Computed values

Sn3ZnLa12 [P4/mmm, No. 123] was studied in r2SCAN, where its total spin moment (SOC included) equals 0.23 μB per formula unit.
Ba2SiO4 (barium orthosilicate) [P2_1/m, No. 11] was studied in r2SCAN, where its dE_g/dP equals 246 meV/GPa, its theoretical volumetric deformation potential of the energy gap equals -6.90 eV, its theoretical dE_g^dir/d ln V equals -7.41 eV and its bulk modulus equals 28.0 GPa.
AuYO2 [P6_3/mmc, No. 194] was studied in r2SCAN, where its CBM effective mass equals 0.49 m_0.
Within r2SCAN, HfPu3Li4S8 [R-3m, No. 166] is found to have a Hf–S nearest-neighbor distance of 2.59 Å, a Li–S nearest-neighbor distance of 2.69 Å and a Pu–S nearest-neighbor distance of 2.78 Å.
Within r2SCAN, NiBa4 [Fdd2, No. 43] is found to have a Ba–Ni nearest-neighbor distance of 3.02 Å.
Within r2SCAN+rVV10, C13H12N4O [P2_1, No. 4] is found to have an elastic modulus c46 of 1.0 GPa.
Within r2SCAN, Tm3Ni13B2 [P6/mmm] is found to have a largest local spin moment inside an atomic sphere, neglecting 4f moments of 0.50 μ_B.
Sc5WRu6 [Cmmm] was studied in r2SCAN, where its reflectivity for light of wavelength 450 nm equals 51 %, its reflectivity for light of wavelength 550 nm equals 52 %, its reflectivity for light of wavelength 633 nm equals 52 % and its reflectivity for light of wavelength 650 nm equals 52 %.